| Formula | System | Theory | Remark | Result |
|---|---|---|---|---|
| bare W(110) | reaction MoF6 → MoF5* + F* at a full inhibitor layer of acetic acid (bound by AcOH → C2H3O2* + ½ H2; 7.4 per nm²), less one molecule per cell,, 1.48 nm² cell | optB88-vdW//r²SCAN+rVV10 | not checked against measurements | transition-state energy referenced to the reactants at infinite separation -0.52 eV; ΔETS, inhibited minus uninhibited surface, each at its best site 2.19 eV |
| a-SiO2 | reaction Si-O + HCl → Si-Cl + H-O of one molecule with one Si-O bond, one bond chosen as representative, 1.62 Å long, coordination 4 O at the attacked Si and 2 Si at the leaving O, angle at that O 142° | r²SCAN+rVV10 | barely checked against measurements; a learned potential made the glass; probably about 0.2 eV too low, to judge by coupled cluster on molecules | energy of the transition state with respect to the separated reactants (free molecule and glass) 1.65 eV; E_act with respect to the molecule's most favorable state next to the bond 2.01 eV |